Relaxed structures from a DFT study of these cases:
- an O vacancy with 2 N in place of 2 O beside it near the interface of amorphous SiO2 on amorphous InGaZnO4
- an O vacancy near the interface of amorphous SiO2 on amorphous InGaZnO4

They can include metastable forms and reference structures, such as a clean host or a free molecule. Learned potentials proposed many of the starting structures, and made any amorphous part.

A periodic cell (Ga20In20N2O147Si35Zn20, charge -2), relaxed in r2SCAN:
244
Lattice="11 0 0 0 11 0 0 0 26.3236" pbc="T T T"
O 6.797 4.483 0.011
Si 9.304 10.046 0.108
O 7.617 9.929 0.195
O 4.723 10.086 0.314
O 9.769 0.515 0.438
O 6.731 1.824 0.38
O 1.609 7.4 0.529
Zn 8.839 2.111 0.647
Zn 0.476 5.753 0.58
O 4.627 3.591 0.741
Ga 6.267 0.107 0.77
O 1.983 10.196 0.808
In 5.365 5.739 0.957
O 9.557 5.958 1.079
O 6.702 7.37 1.126
O 10.009 9.001 1.149
In 1.686 1.1 1.793
Zn 2.942 3.59 1.931
In 8.662 7.559 1.934
Ga 1 8.792 1.863
O 1.125 4.696 2.179
O 9.256 3.022 2.293
Zn 4.545 9.551 2.598
O 6.106 10.879 2.554
O 4.333 5.53 2.71
O 2.706 8.585 2.869
Ga 10.812 3.621 3
O 0.014 7.548 3.078
O 0.704 10.415 3.133
O 3.483 0.154 3.238
O 6.136 2.904 3.2
Zn 7.937 2.495 3.576
O 3.496 3.002 3.698
Zn 3.703 7.113 3.711
O 8.196 8.575 3.696
Ga 5.449 4.505 3.806
Zn 0.867 5.975 3.84
O 0.752 2.321 3.92
Zn 7.403 10.32 3.91
In 5.026 1.336 4.029
O 6.981 5.645 3.963
Ga 2.267 10.061 4.13
O 5.166 8.367 4.172
O 8.628 0.81 4.308
O 10.339 4.677 4.514
In 10.711 0.648 4.717
Zn 6.808 7.443 4.803
In 10.012 8.214 4.799
O 2.456 6.206 4.923
Ga 2.435 2.33 5.048
O 6.164 10.995 5.308
In 8.35 5.001 5.431
O 1.868 0.585 5.461
O 4.859 4.741 5.546
O 7.331 3.153 5.652
O 2.703 9.087 5.652
O 10.654 9.857 5.807
O 8.642 7.02 5.91
Zn 5.023 9.401 5.896
O 4.251 2.002 5.989
O 0.261 7.05 6.121
Zn 10.872 3.688 6.247
Ga 3.177 5.008 6.244
In 7.944 1.232 6.407
O 10.139 1.885 6.375
O 1.885 3.622 6.38
Ga 1.986 7.583 6.444
Ga 5.628 3.499 6.748
O 6.191 7.964 6.839
O 9.472 4.783 7.31
In 2.038 10.513 7.268
O 3.195 6.471 7.391
Ga 10.041 6.644 7.485
O 8.174 10.445 7.453
Ga 4.518 1.001 7.624
O 4.278 10.174 7.57
O 6.162 1.823 7.673
O 6.594 4.919 7.684
Zn 10.049 9.835 7.656
Ga 7.529 8.748 7.841
O 4.046 3.974 7.965
Zn 5.338 6.584 8.01
O 1.639 8.624 8.155
O 2.793 1.277 8.326
O 9.243 8.115 8.332
Zn 10.419 1.693 8.361
O 8.522 2.199 8.495
Ga 2.441 3.079 8.451
O 0.349 10.994 8.479
Ga 7.976 4.02 8.598
O 0.409 6.143 8.755
O 0.611 3.231 8.854
Ga 6.852 1.436 9.449
In 2.292 6.989 9.374
O 4.395 7.612 9.468
O 6.855 9.037 9.557
Ga 10.782 4.681 9.65
In 4.788 9.599 9.697
O 5.087 0.676 9.753
Zn 4.927 4.183 9.859
O 8.946 4.896 9.941
O 6.68 3.269 9.953
Zn 0.957 9.664 9.965
O 3.212 3.088 10.281
O 3.385 5.641 10.614
O 6.197 5.919 10.553
O 2.86 10.109 10.723
In 8.388 9.547 10.831
O 10.318 10.293 10.835
O 7.717 0.66 10.91
In 3.175 1.134 10.888
O 1.369 8.019 11.083
Ga 7.897 5.807 11.229
O 0.518 4.982 11.33
Ga 4.748 6.735 11.304
O 9.79 2.516 11.411
Zn 2.354 4.275 11.521
O 8.939 7.274 11.642
Ga 10.578 0.88 11.767
In 7.764 2.685 11.797
O 1.285 1.56 11.919
O 4.744 8.484 12.04
In 0.137 6.899 12.332
O 5.741 2.507 12.363
Zn 10.582 3.831 12.611
O 7.658 4.634 12.646
In 2.684 8.94 12.688
O 7.547 9.432 12.753
O 3.613 1.102 13.008
O 4.535 5.701 13.098
O 9.928 0.051 13.362
O 2.164 6.872 13.403
Zn 7.904 0.214 13.482
Si 5.106 1.524 13.521
O 2.408 4.166 13.464
Zn 8.491 7.881 13.521
Ga 5.75 9.19 13.502
O 5.931 0.119 13.644
O 10.237 5.495 13.645
O 10.38 8.384 13.664
O 1.359 10.147 13.759
In 1.903 2.002 13.935
In 5.936 4.211 13.873
Si 3.081 5.617 13.9
O 8.213 2.067 13.978
O 10.856 2.663 14.134
Si 10.814 9.88 14.109
O 6.647 7.762 14.406
O 4.075 9.222 14.494
O 5.069 2.517 14.773
Si 9.453 2.514 14.944
Si 9.738 5.423 15.176
O 8.639 6.619 15.415
O 9.066 3.993 15.508
O 6.325 5.293 15.522
O 3.373 5.641 15.497
Si 6.987 6.716 15.615
O 10.329 10.01 15.668
O 2.116 2.004 15.924
O 0.013 5.638 16.132
Si 4.05 9.687 16.059
O 9.698 1.525 16.198
O 5.37 10.587 16.289
O 2.737 10.509 16.494
O 7.883 10.731 16.532
Si 9.483 10.985 16.635
Si 3.564 5.113 17.018
O 6.637 7.382 17.045
Si 2.474 1.006 17.104
O 4.383 3.745 17.067
O 4.203 8.441 17.065
Si 6.496 0.184 17.259
O 6.31 1.788 17.384
O 2.068 4.936 17.645
Si 0.548 5.487 17.633
Si 4.961 2.529 17.931
Si 5.24 7.496 17.863
O 3.787 1.417 17.984
O 4.425 6.112 17.971
O 1.274 0.952 18.188
O 9.959 10.728 18.152
O 0.516 6.991 18.251
O 10.564 4.527 18.498
O 6.425 10.565 18.759
Si 10.935 0.691 19.017
O 10.075 2.038 19.269
O 5.707 8.094 19.302
O 5.362 3.081 19.409
O 2.55 8.108 19.57
Si 1.112 7.369 19.692
Si 10.343 3.542 19.766
Si 5.812 9.612 19.905
O 4.274 9.973 20.286
O 0.298 0.009 20.426
O 3.134 4.013 20.386
O 1.312 5.999 20.504
O 0.121 8.375 20.484
O 0.673 3.484 20.668
Si 4.711 3.851 20.662
O 9.114 4.042 20.712
O 5.286 5.358 20.849
Si 3.293 8.814 20.836
Si 1.786 4.566 21.066
Si 0.577 9.7 21.317
O 6.635 9.745 21.279
O 4.062 7.664 21.677
O 2.142 9.539 21.708
O 4.956 3.004 22.015
Si 5.014 6.409 22.059
Si 8.811 3.917 22.301
O 6.479 6.975 22.415
O 7.522 2.988 22.556
O 1.939 4.732 22.638
O 10.773 9.826 22.686
O 8.889 8.011 22.848
Si 6.694 10.34 22.81
O 6.026 0.812 22.87
Si 6.072 2.411 23.021
O 8.522 5.382 22.969
O 10.138 3.379 23.051
O 8.285 10.576 23.079
Si 7.848 6.842 23.223
O 4.361 5.599 23.297
Si 9.396 9.458 23.404
Si 2.899 5.088 23.906
O 6.058 9.362 23.902
O 5.75 2.858 24.538
O 2.295 6.472 24.545
Si 10.547 3.429 24.631
O 7.576 6.866 24.829
O 0.69 2.311 24.913
N 2.946 3.811 24.931
O 9.673 9.417 24.98
Si 2.332 2.325 25.075
O 2.911 9.028 25.069
O 10.838 4.942 25.181
N 3.087 0.913 25.333
O 9.113 3.153 25.388
In 8.65 5.237 25.732
Si 2.759 7.521 25.668
In 6.149 8.387 25.684
Si 3.134 10.389 25.961
Si 5.873 3.124 26.133
O 4.313 7.15 26.124

A periodic cell (Ga20In20N2O147Si35Zn20), relaxed in r2SCAN:
244
Lattice="11 0 0 0 11 0 0 0 26.3236" pbc="T T T"
O 6.612 4.576 -0.001
Si 9.072 10.011 0.097
O 4.561 10.281 0.142
O 6.567 1.908 0.401
O 9.704 0.487 0.5
O 1.571 7.262 0.532
Zn 8.63 2.144 0.56
Zn 0.317 5.703 0.565
Ga 6.086 0.18 0.744
O 4.438 3.65 0.684
In 5.174 5.834 0.896
O 1.907 9.906 1.031
O 9.4 5.971 1.084
O 6.43 7.532 1.137
O 9.557 9 1.228
In 0.677 0.523 1.383
O 1.116 4.44 1.897
In 8.37 7.467 1.979
O 9.07 3.168 2.126
Zn 3.012 3.828 2.121
Ga 1.273 8.384 2.072
O 6.179 10.772 2.498
O 4.376 5.429 2.748
Ga 10.754 3.508 2.756
O 2.925 8.382 2.949
Zn 4.791 9.344 2.866
O 0.434 1.797 2.974
O 0.12 7.278 3.081
O 6.105 2.853 3.163
O 0.645 10.02 3.227
O 3.705 10.884 3.395
Zn 7.936 2.466 3.498
O 3.337 2.737 3.629
Ga 5.648 4.513 3.797
O 8.197 8.513 3.757
O 7.14 5.634 3.906
Zn 3.828 6.965 3.92
Zn 7.53 10.298 3.859
In 5.094 1.247 4.019
Ga 2.313 10.005 4.109
O 8.675 0.83 4.216
Zn 0.804 5.83 4.206
O 10.507 4.352 4.449
O 5.286 8.185 4.404
In 10.74 0.617 4.658
In 10.113 8.237 4.673
O 2.534 6.043 4.971
Zn 6.976 7.365 5.025
Ga 2.679 2.233 5.226
In 8.536 4.879 5.344
O 6.319 10.93 5.298
O 1.794 0.614 5.376
O 4.923 4.615 5.497
O 7.401 3.123 5.582
O 2.626 9.072 5.667
O 8.802 6.896 5.807
O 10.48 9.875 5.79
O 4.359 1.87 5.983
O 0.328 7.003 6.025
Zn 5.199 9.362 6.011
O 10.191 1.831 6.32
Ga 3.301 4.971 6.35
In 8.002 1.184 6.36
O 1.97 3.553 6.376
Zn 10.978 3.596 6.458
Ga 2.012 7.559 6.519
Ga 5.756 3.494 6.758
O 6.359 7.927 6.995
In 2.092 10.493 7.248
O 9.558 4.748 7.266
O 3.161 6.437 7.444
Ga 10.082 6.629 7.414
O 6.245 1.822 7.634
O 4.334 10.134 7.574
Ga 4.608 0.958 7.716
O 6.696 4.905 7.677
Zn 10.096 9.831 7.676
O 8.201 10.556 7.665
O 4.107 3.914 7.93
Ga 7.61 8.831 7.983
O 2.83 1.255 8.239
O 1.647 8.618 8.164
O 9.313 8.102 8.267
Zn 10.436 1.632 8.384
Ga 2.474 3.038 8.447
Zn 5.722 6.596 8.386
O 8.596 2.222 8.479
O 0.413 10.988 8.459
Ga 8.038 4.012 8.622
O 0.449 6.143 8.699
O 0.622 3.244 8.759
Ga 6.957 1.419 9.404
In 2.338 6.97 9.393
O 4.41 7.631 9.51
Ga 10.828 4.703 9.626
O 5.13 0.689 9.692
O 6.905 9.008 9.685
In 4.832 9.6 9.789
O 6.71 3.26 9.934
Zn 4.931 4.104 9.874
O 8.996 4.948 9.912
Zn 0.981 9.656 9.974
O 3.2 3.047 10.252
O 6.266 6.022 10.437
O 3.484 5.572 10.585
O 2.89 10.121 10.743
O 10.351 10.336 10.819
O 7.732 0.668 10.902
In 3.171 1.131 10.953
In 8.422 9.593 10.967
O 1.406 8.014 11.073
Ga 7.94 5.838 11.212
O 0.561 4.993 11.301
Ga 4.785 6.727 11.329
O 9.778 2.539 11.394
Zn 2.386 4.268 11.521
O 8.954 7.311 11.66
Ga 10.582 0.913 11.783
In 7.747 2.66 11.822
O 1.285 1.612 11.927
O 4.777 8.497 12.047
O 5.707 2.52 12.348
In 0.155 6.917 12.331
Zn 10.589 3.849 12.58
O 7.617 4.652 12.59
In 2.697 8.948 12.723
O 7.586 9.455 12.876
O 3.599 1.115 13.043
O 4.562 5.719 13.086
O 9.921 0.069 13.357
O 2.183 6.877 13.382
Si 5.101 1.54 13.53
O 2.44 4.174 13.454
Ga 5.751 9.198 13.54
O 5.923 0.135 13.63
O 10.215 5.511 13.605
Zn 8.508 7.865 13.578
Zn 7.902 0.213 13.684
O 10.407 8.402 13.659
O 1.358 10.184 13.75
In 5.953 4.22 13.893
Si 3.102 5.628 13.894
In 1.889 2.024 13.966
O 8.204 2.101 13.988
O 10.847 2.695 14.117
Si 10.816 9.903 14.109
O 6.593 7.742 14.416
O 4.053 9.234 14.496
O 5.089 2.531 14.781
Si 9.455 2.552 14.945
Si 9.733 5.454 15.147
O 8.623 6.649 15.376
O 9.064 4.03 15.499
O 3.386 5.659 15.487
O 6.34 5.28 15.551
Si 6.966 6.72 15.63
O 10.297 10.03 15.659
O 2.07 2.012 15.949
O 0.011 5.692 16.084
Si 4.018 9.707 16.065
O 9.698 1.551 16.186
O 5.328 10.634 16.253
O 2.696 10.512 16.502
O 7.842 10.793 16.466
Si 9.452 0.013 16.621
Si 3.532 5.138 17.019
Si 2.425 1.004 17.126
O 4.319 3.751 17.074
O 6.632 7.385 17.063
O 4.209 8.469 17.071
Si 6.454 0.215 17.234
O 6.263 1.814 17.399
O 2.026 5 17.63
Si 0.504 5.546 17.603
Si 4.903 2.54 17.942
Si 5.228 7.506 17.872
O 3.741 1.415 17.998
O 4.404 6.128 17.97
O 9.887 10.754 18.145
O 1.22 0.946 18.205
O 0.446 7.049 18.218
O 10.496 4.583 18.444
O 6.382 10.552 18.712
Si 10.855 0.731 19.01
O 9.992 2.087 19.207
O 5.673 8.098 19.323
O 5.285 3.096 19.425
O 2.471 8.169 19.549
Si 10.233 3.596 19.702
Si 1.032 7.43 19.661
Si 5.772 9.631 19.885
O 3.018 4.039 20.329
O 4.237 9.985 20.297
O 0.175 0.075 20.444
O 1.227 6.054 20.47
O 0.042 8.431 20.464
O 0.541 3.54 20.637
Si 4.587 3.87 20.644
O 8.983 4.094 20.635
Si 3.21 8.857 20.824
O 5.166 5.373 20.859
Si 1.675 4.606 21.003
O 6.619 9.821 21.242
Si 0.487 9.753 21.303
O 3.918 7.676 21.688
O 2.06 9.61 21.683
O 4.777 3.028 22.016
Si 4.884 6.43 22.055
Si 8.651 3.992 22.215
O 6.339 7.023 22.412
O 7.35 3.088 22.501
O 1.824 4.747 22.583
O 10.687 9.855 22.687
Si 6.606 10.398 22.773
O 5.929 0.866 22.859
O 8.392 5.448 22.922
O 8.77 8.069 22.862
Si 5.932 2.467 22.991
O 9.961 3.42 22.988
O 8.183 10.625 23.136
Si 7.718 6.901 23.198
O 4.247 5.6 23.305
Si 9.308 9.506 23.408
Si 2.77 5.08 23.846
O 5.889 9.404 23.803
O 5.602 2.882 24.531
O 2.16 6.465 24.504
Si 10.277 3.516 24.57
N 2.77 3.749 24.846
O 7.431 6.935 24.815
O 0.373 2.404 25.009
O 9.616 9.473 24.995
O 10.599 5.012 25.131
O 2.673 9.108 25.117
Si 1.992 2.399 25.193
O 8.849 3.206 25.315
Si 2.62 7.538 25.6
In 6 8.477 25.586
In 8.472 5.312 25.721
N 2.317 0.976 25.995
O 4.194 7.228 26.008
Si 5.717 3.2 26.114
Si 2.923 10.383 26.144
O 7.419 10.122 26.291

A periodic cell (Ga20In20N2O147Si35Zn20), relaxed in r2SCAN:
244
Lattice="11 0 0 0 11 0 0 0 26.3236" pbc="T T T"
Si 9.207 10.021 0.135
O 7.501 9.922 0.181
O 6.617 1.849 0.429
O 4.572 10.21 0.409
O 9.619 0.504 0.458
Zn 0.408 5.731 0.469
O 1.506 7.414 0.53
Zn 8.757 2.127 0.618
Ga 6.196 0.118 0.797
O 4.55 3.659 0.754
In 5.268 5.788 0.848
O 9.499 5.961 0.957
O 6.586 7.39 1.114
O 9.892 8.985 1.205
O 1.839 10.21 1.152
O 1.133 4.465 1.862
In 8.576 7.454 1.933
Ga 0.873 8.634 1.947
In 2.098 1.155 2.059
O 9.059 3.28 2.141
Zn 3.051 4.076 2.119
O 6.087 10.794 2.583
O 4.381 5.476 2.73
Zn 4.613 9.375 2.671
Ga 10.757 3.554 2.752
O 2.739 8.428 2.89
O 0.424 1.847 3.047
O 10.907 7.301 3.028
O 5.998 2.858 3.208
O 3.488 10.978 3.321
O 3.083 2.593 3.402
Zn 7.877 2.579 3.454
O 0.503 9.854 3.533
O 8.172 8.539 3.645
Ga 5.659 4.56 3.796
Zn 3.737 7.035 3.833
O 7.12 5.678 3.906
Zn 7.53 10.311 3.855
O 8.577 0.929 4.148
In 5.138 1.157 4.057
Zn 0.758 5.978 4.133
Ga 2.256 9.835 4.143
O 5.207 8.264 4.284
O 10.509 4.46 4.42
In 10.646 0.621 4.6
In 10.059 8.383 4.674
O 2.488 6.076 4.927
Zn 6.94 7.452 4.912
Ga 2.593 2.169 5.164
In 8.548 4.965 5.333
O 6.335 10.891 5.34
O 1.703 0.552 5.388
O 4.861 4.574 5.46
O 7.416 3.214 5.551
O 2.73 9.061 5.724
O 8.767 6.981 5.79
O 9.84 10.072 5.815
O 4.249 1.768 5.878
O 0.296 7.211 6.019
Zn 5.13 9.339 5.979
O 10.19 1.917 6.237
In 8.025 1.219 6.3
O 1.961 3.546 6.261
Zn 10.982 3.685 6.332
Ga 3.246 4.972 6.298
Ga 1.998 7.594 6.564
Ga 5.802 3.595 6.754
O 6.342 7.985 6.949
O 9.605 4.834 7.236
In 2.153 10.547 7.28
O 3.066 6.394 7.443
Ga 10.037 6.743 7.386
O 6.237 1.913 7.521
O 4.343 10.164 7.567
Ga 4.655 0.988 7.699
O 6.726 4.975 7.679
Zn 10.014 9.98 7.727
O 4.118 3.941 7.9
O 7.961 10.765 7.924
Ga 7.538 8.93 7.974
O 9.261 8.242 8.232
O 1.684 8.681 8.197
O 2.882 1.3 8.268
Zn 10.522 1.757 8.274
O 0.417 0.064 8.395
O 8.659 2.262 8.398
Zn 5.766 6.634 8.399
Ga 2.533 3.083 8.479
Ga 8.038 4.008 8.619
O 0.694 3.341 8.733
O 0.39 6.284 8.705
Ga 7.125 1.242 9.252
In 2.337 6.987 9.409
O 4.422 7.62 9.479
O 5.239 0.665 9.615
Ga 10.829 4.784 9.571
O 6.891 8.896 9.71
In 4.848 9.596 9.775
O 6.764 3.169 9.861
Zn 5.016 4.058 9.897
O 8.994 4.969 9.881
Zn 1.011 9.656 9.959
O 3.276 3.067 10.273
O 6.231 5.93 10.452
O 3.431 5.604 10.602
O 2.926 10.133 10.716
O 10.37 10.308 10.752
O 7.798 0.604 10.876
In 3.203 1.139 10.939
In 8.452 9.512 10.949
O 1.431 8.031 11.098
Ga 7.936 5.812 11.207
O 9.777 2.525 11.345
O 0.546 4.999 11.272
Ga 4.768 6.699 11.334
Zn 2.371 4.265 11.517
Ga 10.584 0.898 11.713
In 7.73 2.6 11.741
O 8.95 7.286 11.654
O 1.294 1.595 11.876
O 4.779 8.469 12.042
O 5.701 2.499 12.311
In 0.193 6.898 12.343
Zn 10.543 3.846 12.539
O 7.654 4.594 12.559
In 2.718 8.94 12.732
O 7.602 9.423 12.861
O 3.602 1.105 13.034
O 4.58 5.681 13.082
O 9.941 0.052 13.296
O 2.44 4.154 13.447
O 2.208 6.857 13.389
Si 5.112 1.522 13.507
Ga 5.77 9.176 13.528
O 5.931 0.113 13.59
Zn 7.917 0.201 13.602
O 10.245 5.499 13.613
Zn 8.527 7.845 13.584
O 10.425 8.395 13.636
O 1.375 10.185 13.739
In 1.874 2.001 13.937
In 5.999 4.188 13.878
Si 3.12 5.597 13.894
O 8.206 2.077 13.95
O 10.842 2.683 14.073
Si 10.828 9.902 14.079
O 6.607 7.724 14.414
O 4.079 9.226 14.492
O 5.131 2.507 14.762
Si 9.454 2.531 14.909
Si 9.748 5.431 15.151
O 8.639 6.631 15.37
O 9.063 4.008 15.469
O 6.359 5.259 15.535
O 3.4 5.629 15.487
Si 6.98 6.7 15.625
O 10.297 10.031 15.622
O 2.088 1.992 15.922
O 0.007 5.655 16.119
Si 4.046 9.696 16.063
O 9.708 1.542 16.158
O 5.357 10.619 16.264
O 2.72 10.499 16.491
O 7.862 10.777 16.491
Si 9.47 0.007 16.608
Si 3.551 5.114 17.02
Si 2.449 0.994 17.107
O 4.355 3.737 17.075
O 6.645 7.357 17.061
O 4.227 8.452 17.062
Si 6.478 0.2 17.253
O 6.287 1.799 17.421
O 2.047 4.962 17.634
Si 0.525 5.509 17.631
Si 5.241 7.489 17.869
O 3.761 1.404 17.984
Si 4.925 2.527 17.954
O 4.412 6.114 17.97
O 9.931 10.745 18.125
O 1.253 0.938 18.195
O 0.477 7.008 18.255
O 10.53 4.553 18.492
O 6.409 10.54 18.736
Si 10.898 0.704 19.008
O 10.049 2.061 19.238
O 5.685 8.085 19.318
O 5.285 3.08 19.444
O 2.494 8.151 19.565
Si 10.272 3.565 19.75
Si 1.061 7.402 19.695
Si 5.785 9.612 19.896
O 4.249 9.985 20.285
O 0.219 0.035 20.435
O 3.031 4.006 20.395
O 1.275 6.045 20.529
O 0.067 8.401 20.494
O 0.561 3.545 20.712
Si 4.606 3.851 20.677
O 8.998 4.028 20.669
Si 3.237 8.853 20.83
O 5.174 5.359 20.878
Si 1.706 4.6 21.082
Si 0.513 9.73 21.324
O 6.606 9.761 21.276
O 3.981 7.693 21.69
O 2.087 9.588 21.705
O 4.825 3.017 22.049
Si 4.933 6.439 22.061
Si 8.704 3.92 22.256
O 6.411 6.997 22.382
O 7.394 3.041 22.583
O 1.884 4.759 22.664
O 10.711 9.85 22.705
O 8.83 8.027 22.844
Si 6.623 10.354 22.802
O 5.946 0.823 22.854
O 8.461 5.392 22.946
Si 5.96 2.419 23.024
O 10.025 3.337 22.994
O 8.202 10.576 23.142
Si 7.783 6.856 23.179
O 4.296 5.661 23.345
Si 9.336 9.466 23.424
Si 2.808 5.209 23.917
O 5.92 9.4 23.888
O 2.216 6.635 24.502
O 5.582 2.79 24.565
Si 10.432 3.442 24.56
O 7.484 6.877 24.789
O 0.605 2.363 24.927
N 2.825 3.974 25.034
O 9.602 9.392 25.011
O 10.742 4.96 25.066
O 2.679 9.247 25.247
Si 2.175 2.535 25.311
O 9.021 3.151 25.343
In 8.561 5.233 25.641
In 6.126 8.398 25.627
Si 2.639 7.654 25.673
Si 5.778 3.139 26.136
O 4.201 7.287 26.113
N 2.759 1.211 26.176
O 6.698 4.504 26.256
Si 2.957 10.484 26.288

A periodic cell (Ga20In20N2O147Si35Zn20, charge +1, net moment 1 μB), relaxed in r2SCAN:
244
Lattice="11 0 0 0 11 0 0 0 26.3236" pbc="T T T"
O 6.29 4.522 0.005
O 7.376 9.912 0.016
Si 9.029 9.92 0.168
O 6.542 1.904 0.295
O 2.565 1.056 0.424
Zn 1.127 5.614 0.409
O 1.302 7.672 0.435
Zn 8.728 2.032 0.634
In 4.738 5.915 0.568
Ga 6.154 0.17 0.687
O 9.471 0.347 0.678
O 6.065 7.57 1.219
O 9.122 5.832 1.343
O 9.456 8.774 1.269
Ga 0.239 8.498 1.741
O 0.919 4.645 2.129
In 7.939 7.193 2.13
O 8.822 3.167 2.194
In 1.873 0.98 2.361
O 6.02 10.643 2.436
O 4.367 5.26 2.538
Zn 5.025 8.883 2.475
O 3.21 8.136 2.563
O 0.899 9.996 2.681
Ga 10.49 3.596 2.754
Zn 2.664 4.319 2.919
O 0.196 1.9 3.091
O 5.885 2.687 3.122
O 10.988 7.417 3.201
O 3.417 10.855 3.25
Zn 7.743 2.35 3.499
O 2.949 2.531 3.507
Ga 2.395 9.37 3.647
Ga 5.635 4.426 3.65
O 7.052 5.624 3.84
Zn 3.818 6.824 3.846
O 8 8.454 3.774
Zn 7.371 10.241 3.859
In 4.949 1.029 3.983
Zn 0.597 5.85 4.119
O 8.507 0.748 4.269
O 5.19 8.075 4.421
O 10.308 4.378 4.489
O 2.471 5.623 4.549
In 10.581 0.665 4.682
In 9.858 8.166 4.763
Zn 6.822 7.308 5.138
Ga 2.547 2.204 5.288
O 4.814 4.564 5.346
O 6.139 10.835 5.285
O 1.591 0.678 5.373
In 8.392 4.837 5.359
O 2.463 8.967 5.432
O 7.247 3.096 5.507
O 10.507 9.833 5.679
O 4.26 1.847 5.879
O 8.632 6.845 5.87
O 0.217 6.896 5.981
Zn 5.045 9.273 5.991
Ga 3.188 4.965 6.226
O 10.02 1.838 6.344
In 7.87 1.196 6.378
O 1.845 3.57 6.36
Zn 10.854 3.584 6.424
Ga 1.796 7.65 6.513
Ga 5.628 3.501 6.684
O 6.266 7.935 7.051
In 1.957 10.522 7.095
O 2.991 6.468 7.224
O 9.444 4.718 7.273
Ga 9.999 6.561 7.444
O 4.149 10.116 7.487
O 8.171 10.494 7.521
O 6.104 1.83 7.589
O 6.616 4.901 7.584
Zn 10.044 9.817 7.591
Ga 4.487 0.928 7.652
O 3.995 3.954 7.83
Ga 7.557 8.829 8.001
O 2.719 1.283 8.118
O 1.54 8.656 8.076
O 9.271 8.093 8.22
Zn 10.305 1.62 8.402
Ga 2.358 3.053 8.386
Zn 5.721 6.578 8.412
O 0.321 10.983 8.41
O 8.45 2.219 8.473
Ga 7.942 4.031 8.599
O 0.402 6.106 8.681
O 0.51 3.225 8.754
In 2.27 6.985 9.328
Ga 6.782 1.502 9.402
O 4.321 7.633 9.426
O 5.004 0.691 9.628
Ga 10.754 4.682 9.649
O 6.863 9.101 9.689
Zn 4.798 4.112 9.815
In 4.751 9.597 9.778
O 6.582 3.337 9.895
O 8.921 4.978 9.871
Zn 0.891 9.728 9.967
O 3.096 3.061 10.177
O 6.266 6.138 10.401
O 3.447 5.574 10.526
O 2.816 10.156 10.716
O 10.29 10.467 10.826
O 7.61 0.756 10.859
In 3.093 1.165 10.946
O 1.338 8.052 10.991
In 8.351 9.755 10.992
Ga 7.919 5.884 11.203
O 0.49 5.035 11.307
Ga 4.744 6.741 11.295
O 9.737 2.617 11.412
Zn 2.309 4.282 11.485
O 8.967 7.316 11.686
In 7.71 2.677 11.831
Ga 10.553 1.007 11.851
O 1.255 1.702 11.94
O 4.755 8.544 11.964
O 5.659 2.567 12.295
In 0.129 6.981 12.331
Zn 10.509 3.957 12.636
O 7.623 4.678 12.568
In 2.676 9.006 12.687
O 7.606 9.532 12.912
O 3.563 1.151 13.017
O 4.559 5.754 13.023
O 2.195 6.934 13.29
O 9.89 0.133 13.403
O 2.438 4.222 13.416
Si 5.075 1.568 13.473
Ga 5.75 9.227 13.476
O 5.905 0.173 13.568
Zn 8.522 7.918 13.568
O 10.415 8.477 13.683
O 1.353 10.26 13.704
O 10.371 5.597 13.761
Si 3.097 5.683 13.832
Zn 7.869 0.244 13.921
In 5.943 4.244 13.872
In 1.876 2.09 13.987
O 8.18 2.168 14.027
O 10.82 2.748 14.103
Si 10.826 9.979 14.128
O 6.574 7.731 14.309
O 4.063 9.271 14.435
O 5.086 2.541 14.733
Si 9.444 2.64 14.966
Si 9.774 5.548 15.269
O 3.365 5.749 15.422
O 8.625 6.728 15.361
O 9.074 4.117 15.519
O 6.356 5.311 15.507
Si 6.961 6.761 15.561
O 10.388 10.144 15.703
O 1.949 2.037 15.979
Si 4.036 9.748 16.007
O 9.73 1.674 16.224
O 5.374 10.64 16.2
O 7.889 10.912 16.306
O 10.896 5.775 16.396
O 2.732 10.581 16.423
Si 9.5 0.131 16.628
O 4.373 3.787 16.868
Si 3.566 5.16 16.926
O 6.604 7.461 16.963
O 4.173 8.506 17.013
Si 2.403 1.024 17.123
Si 6.5 0.268 17.151
O 6.257 1.853 17.362
O 2.101 4.889 17.574
Si 4.892 2.624 17.837
Si 0.605 5.451 17.805
Si 5.212 7.549 17.796
O 3.726 1.509 17.945
O 4.413 6.154 17.89
O 9.809 10.892 18.181
O 1.256 0.823 18.253
O 0.711 6.852 18.6
O 6.562 10.563 18.6
O 10.739 4.425 18.716
Si 10.928 0.607 19.13
O 5.705 8.142 19.223
O 5.199 3.34 19.255
O 10.287 2.006 19.631
O 2.722 8.19 19.676
Si 5.93 9.66 19.776
Si 1.446 7.234 19.97
Si 10.575 3.527 20.051
O 4.437 10.15 20.217
O 0.202 10.685 20.414
Si 4.91 3.944 20.704
O 5.073 5.559 20.827
O 1.977 5.921 20.757
O 0.425 8.084 20.892
Si 3.461 9.034 20.857
O 0.894 3.557 20.974
O 9.391 4.092 21.037
O 6.845 9.718 21.097
O 3.398 3.655 21.17
Si 2.073 4.492 21.506
Si 0.706 9.581 21.469
O 5.943 3.249 21.708
O 4.322 7.977 21.737
O 2.301 9.732 21.741
Si 5.104 6.611 22.051
O 6.674 6.821 22.373
Si 9.159 3.844 22.618
Si 6.833 10.272 22.634
O 6.257 0.788 22.667
Si 6.551 2.345 22.871
O 8.148 2.626 22.881
O 10.919 9.707 22.861
O 2.065 4.826 23.12
O 9.041 7.815 23.083
O 8.395 10.385 23.07
O 10.561 3.503 23.363
O 8.538 5.196 23.381
O 4.387 6.016 23.415
Si 7.897 6.728 23.392
Si 9.512 9.32 23.514
O 6.03 9.312 23.63
Si 2.894 5.853 24.058
O 2.13 7.293 24.241
O 5.954 2.904 24.266
N 3.255 1.171 24.365
Si 10.868 3.708 24.94
O 7.406 6.858 24.959
O 9.692 9.393 25.118
O 1.292 3.037 25.448
O 10.824 5.271 25.364
O 2.301 9.707 25.424
Si 2.743 2.255 25.493
In 5.964 8.519 25.477
Si 3.292 10.983 25.504
Si 2.428 8.121 25.624
O 9.455 3.227 25.664
Si 5.68 3.08 25.826
N 2.955 5.401 25.77
In 8.517 5.173 25.882
O 3.999 7.771 25.975
O 4.046 3.132 26.121
O 4.711 10.427 26.151
